Computed values

| Formula | Space group | System | Theory | Remark | Specific surface energy [J/m²] |
|---|---|---|---|---|---|
| AgInBi | Immm | (001) surface, 11.7 Å film | GGA-PBEsol | - | 0.77 |
| SrAl₂Te₄ | No. 97 | (100) facet, 12.3 Å film | PET-OMAD-S (machine-learned potential) | - | 0.18 |
| TaNi₆Cu₅ | No. 10 | (001) facet, 18.4 Å film | HSE | doubtful: it includes the strain energy of another functional's geometry | 1.56 |
| MgZn₄Se₅ | No. 82 | (100) facet, 13.5 Å film | BEEF-vdW | doubtful: it includes the strain energy of another functional's geometry | 0.69 |
| Cs2WBr6 | Fm-3m | (111) surface, 12.2 Å film | optB88-vdW | doubtful: it includes the strain energy of another functional's geometry | 0.20 |
| Ag₃Cu₇ | No. 123 | (101) facet, 8.4 Å film | PET-OMAD-S (machine-learned potential) | - | 1.59 |
| rock-salt PbPo | - | (001) facet, 13.1 Å film | PET-MAD-S 1.6 (machine-learned potential) | - | 0.15 |
| YNi₄Ga₂Al | No. 166 | (11-20) facet, 10.0 Å film | DFT-LDA | doubtful: it includes the strain energy of another functional's geometry | 1.88 |
| RbHgF₂Br | No. 11 | (110) facet, 3.9 Å film | HISS | doubtful: it includes the strain energy of another functional's geometry | 0.10 |
| Y₅Zn | No. 123 | (110) facet, 10.0 Å film | GGA-PBEsol | - | 1.07 |
| TaRu₃Si₂ | No. 123 | (110) facet, 8.2 Å film | r²SCAN | - | 2.24 |
| LaYS2 | R-3m | (11-20) surface, 7.9 Å film | HSE | doubtful: it includes the strain energy of another functional's geometry | 1.08 |
| Ru₄IrNiAl₄ | No. 99 | (110) facet, 6.2 Å film | r²SCAN | - | 2.38 |
| ScNi₂Zn | No. 123 | (110) facet, 6.6 Å film | HSE | doubtful: it includes the strain energy of another functional's geometry | 1.37 |
| Na5Cl4Br | C2/m | (110) surface, 7.6 Å film | HSE | - | 0.36 |
| Tl₂CdGeS₄ | No. 121 | (100) facet, 7.7 Å film | PET-MAD-S 1.6 (machine-learned potential) | - | 0.21 |